According to r²SCAN, Co2Y (space group I41/amd) has a density of 6.58 g/cm³, an energy above competing phases of 80 meV/atom, a cohesive energy of 4.58 eV/atom and a states at Fermi level of 0.73 per eV per atom.
At the r²SCAN level, GeNa2O6Te (space group P21/c) shows a density of 5.50 g/cm³, an energy above competing phases of 112 meV/atom and a cohesive energy of 4.11 eV/atom.